DFT results

[Hf(C6H5O)(OH)5]2- (solvent: water), octahedral, singlet, ligand bound by 1 phenolic O; ligand, in any protonation state: phenolate
functional: ωB97M-V/SMD//B3LYP-D4 with no outer waters
Wiberg bond order between Hf and the ligand's phenolic O: 0.54
lowest Hf–OH Wiberg bond index: 0.63
largest Hf–hydroxide Wiberg bond order: 0.65